Computed values

Compound, Space group, Case, Theory, Average DOS within approximately ±0.2 eV of the Fermi level [states/eV per atom]
FO₂Pd, C222₁, +1.5% equibiaxial strain in (010), LDA, 0.494
Mn₄NbTi₃, Pmmm, -, PBEsol, 0.911
CaP₂S₄, I4/m, keeping the CaB₂S₄ lattice, mBEEF, 0.303
CSTa₂, P6₃/mmc, -, WC, 0.407